Calculated properties

PBEsol ΔSCF on r2SCAN+rVV10 geometries predicts that a surface Si atom (bonded to 3 Si, and to C of the adsorbate; 0.5 Å below the adsorbate-free surface's top heavy atom) beside intact adsorbed CO on bare Si(100) in the p(2×2) buckled-dimer reconstruction (adsorbate coverage of 0.85 per nm²) has a Si 2p3/2 core ionization energy (relative to the vacuum level of the surface with no adsorbate, calibrated using one experimental peak) of 105.11 eV and a Si 2p3/2 relative binding energy (substrate line set to zero) of 0.77 eV.